{"compound": "Sc2Nb2N5H (001) surface", "space_group": "No. 5", "method": "DFT (r2SCAN)", "surface energy [J/m2]": 1.41}